DFT results

* a Ge dangling bond (backed by two Ge and one O) near the interface of HfO2 on Ge(001), 0.4 Å into the Ge from interface 2, the lower (001) face of Ge against HfO2, total charge 0, reaction: Ge• + H2O → Ge-OH + H: HSE (remark: one path at one site in one model; the start was held apart, and is no minimum; the released atom ends up bonded, not free; may include a change elsewhere in the stack; the path dips below its start; not checked against measurements) energy of the initial state relative to the neutral dangling bond alone and H2O in the gas 0.12 eV
* amorphous In-Zn mixed oxide with a molar In-to-Zn ratio of 2:1, O atom (bonded to 4 In; 3.16 Å from the defect) at an O vacancy holding two H (charge 0; as two H on metals; the missing O was bonded to 4 In; nearest metals In at 1.9 Å, In at 2.1 Å, In at 2.4 Å, In at 2.6 Å and In at 3.4 Å): LAK on r2SCAN geometries (remark: such values missed their lab check; a learned potential made the glass) quadrupole coupling C_Q of ¹⁷O 1.34 MHz
* [Ba(C3H2O4)(H2O)8] in water, tricapped trigonal prismatic, singlet, ligand bound by 1 carboxyl O; ligand, in any protonation state: malonate: ωB97M-V/SMD//B3LYP-D4 with no outer waters HOMO energy -9.513 eV, LUMO energy (may be a diffuse state) 0.308 eV, continuum solvation energy -409.4 kJ/mol, dipole moment 38.40 D
* amorphous In-Zn oxide (In:Zn = 1:2), O atom (bonded to 1 In and 3 Zn; 3.18 Å from the defect) at an O vacancy (charge +2; the missing O was bonded to 2 In and 2 Zn; nearest metals In at 2.2 Å, Zn at 2.2 Å, In at 2.3 Å, Zn at 2.8 Å and Zn at 3.4 Å): HSE06 on r2SCAN geometries (remark: such values missed their lab check; a learned potential made the glass; the sign means little, as η is near 1) quadrupole coupling C_Q of ¹⁷O -2.46 MHz
* amorphous In-Ga mixed oxide with a molar In-to-Ga ratio of 3:1, O atom (bonded to 4 In at 2.15 to 2.22 Å), defect-free, quenched sample 5: HSE06 on r2SCAN geometries (remark: such values missed their lab check; a learned potential made the glass) quadrupole coupling C_Q of ¹⁷O -1.89 MHz
* elemental silicon, Se–Au defect pair (Se(Si)–Au(Si)), charge -1: r²SCAN (remark: such values missed their lab check; one k-point can split like atoms by about 0.3 eV; the frozen core may make Si's shifts 10 to 20% too large) initial-state Si 2p binding-energy shift from the perfect crystal (mean over 2 atoms 3.0 Å from the defect's centre, the lower in value of 2 sorts there) -1.02 eV, initial-state Si 2p binding-energy shift from the perfect crystal (one atom 3.0 Å from the defect's centre, the higher in value of 2 sorts there) -0.97 eV, initial-state Si 2p binding-energy shift from the perfect crystal (mean over 3 atoms 3.1 Å from the defect's centre) 0.64 eV, initial-state Si 2p binding-energy shift from the perfect crystal (mean over 2 atoms 4.0 Å from the defect's centre) -0.08 eV, initial-state Si 2p binding-energy shift from the perfect crystal (mean over 3 atoms 4.8 Å from the defect's centre) -0.49 eV, initial-state Si 2p binding-energy shift from the perfect crystal (mean over 3 atoms 5.0 Å from the defect's centre) -0.05 eV
* t-phase ZrO2 (space group P42/nmc) with 3.12 cation% Ga and 3.12 cation% V, stress-free, one quasi-random Zr30GaVO64 cell: GGA-PBEsol (remark: the same calculation in r2SCAN+rVV10 missed its lab check) energy relative to the polar Pca21 phase -6.5 meV per formula unit
* amorphous multicomponent oxide with In, Ga and Zn cations in a mole ratio of 1:1:2, O atom (of a hydroxyl; neighbours Zn at 2.04 Å (which has 5 O), Ga at 2.10 Å (5 O), Zn at 2.15 Å (5 O); H at 0.973 Å; 0.97 Å from the defect) at interstitial H (charge -1; as a hydroxyl; nearest metals Zn at 2.5 Å, Ga at 2.5 Å, Zn at 2.6 Å, Ga at 2.7 Å and Zn at 2.8 Å): HSE06 on r2SCAN geometries (remark: such values missed their lab check; a learned potential made the glass; metals trap two of the electrons, and in HSE06 such forms are almost never as stable as charge +1; includes a lasting rearrangement of the glass) quadrupole coupling C_Q of ¹⁷O -5.89 MHz, field-gradient asymmetry η 0.48
* β-Si3N4(0001) with 6.0 F and 6.0 NH per nm², etch step (*N)2(*NH)SiF + HF(g) → (*N)(*NH)SiF2 + *NH (HF breaking the Si-N back bond (to *N)), 1.50 nm² cell: r2SCAN+rVV10 (remark: not checked against measurements) adsorption energy before reaction (negative if bound) -0.22 eV
* OH-covered β-Ga2O3(010) (terminal hydroxyl density 5.8 nm⁻², bridging hydroxyl density 5.8 nm⁻²), C atom (in C5H5Mg; bonded to H, 2 C and Mg; one of 5 alike) of the adsorbed product of the step O-H* + MgCp2 → O-Mg(C5H5)* + CpH, coverage 0.73 per nm²: HSE06 ΔSCF on r2SCAN+rVV10 geometries (remark: not checked against measurements; the product may have lower forms) core-level C 1s binding-energy shift (relative to C bonded to H, 2 C and Mg in gaseous MgCp2) -1.12 eV
* Cl_i in a melt-quenched a-InGaZnO4 model, dT/dt = -3 K/ps during the quench, at a site where it rests at charge -1 as a chloride ion, with Cl bonded to Ga at 2.41 Å, Zn at 2.42 Å, Fermi level at the conduction band minimum, against ½Cl2: HSE (remark: a learned potential made the glass; not checked against measurements; one site in one model; includes a lasting rearrangement of the glass) formation energy (charge -1) -0.92 eV
* amorphous multicomponent oxide with In, Ga and Zn cations in a mole ratio of 3:2:1, O atom (bonded to 1 In, 1 Ga and 1 Zn at 1.79 to 2.06 Å), defect-free, quenched sample 7: HSE06 on r2SCAN geometries (remark: such values missed their lab check; a learned potential made the glass) quadrupole coupling C_Q of ¹⁷O 5.25 MHz
* otherwise adsorbate-free Si(001) 2×1 surface with one Ge atom in the subsurface directly under the adsorption site, reaction SiH2Cl* → SiH2* + Cl* (decomposition of an adsorbed fragment; the group's Cl moves to a surface Si atom that is three or more bonds from its site, and its Si atom bonds to a surface Si atom that is two bonds from its site) at the two atoms of one dimer (Si-SiH2Cl and Si-Cl), 2.36 nm² cell: HSE06-D3(BJ)//r2SCAN+rVV10 (remark: r2SCAN+rVV10 missed its lab check on barriers; a state with two lone dangling bonds may have a lower, spin-polarized form; the reference surface relaxed to a lower form) reverse barrier 1.08 eV
* O/1H-WSe2 (one O atom, pristine free-standing monolayer): RPBE-D3(0) on r2SCAN+rVV10 geometries (remark: r2SCAN+rVV10 missed the one such barrier measured; the highest hop lies on one face, not in the crossing; partly strain, at r2SCAN+rVV10's lattice constant) energy relative to the free atom (at the transition state for passing through) -0.92 eV, energy relative to ½ O2 (at the transition state for passing through) 1.96 eV
* amorphous Ga-Zn mixed oxide with a molar Ga-to-Zn ratio of 1:5, O atom (bonded to 1 Ga and 2 Zn; 2.78 Å from the defect) at interstitial H (charge -1; as H on metal; nearest metals Zn at 1.7 Å, Zn at 1.7 Å, Ga at 2.9 Å, Zn at 3.2 Å and Zn at 3.2 Å): r²SCAN (remark: not checked against measurements; a learned potential made the glass; usually not the lowest form at this charge; without the cell's charged background, about 0.2 eV higher per unit of positive charge; with the core hole its sign may differ) initial-state O 1s binding-energy shift (relative to its element's mean in the defect-free film) -0.71 eV, initial-state O 1s binding-energy shift (relative to the same atom without the defect) -0.52 eV
* the reaction HCOOH* → HCOO* + H* on Rh(111) precovered with 3.0 CH2CHCH2 per nm², 1.01 nm² cell: harmonic transition-state theory on r2SCAN+rVV10//rev-vdW-DF2 (remark: the same calculation in rev-vdW-DF2 missed its lab check on clean surfaces' barriers; the slab's lower magnetic state isn't used) log10 of the forward rate constant in s⁻¹ (200 °C) 12.5, log10 of the forward rate constant in s⁻¹ (300 °C) 12.6, log10 of the forward rate constant in s⁻¹ (400 °C) 12.7, log10 of the backward rate constant in s⁻¹ (300 °C, per site at unit coverages) 4.1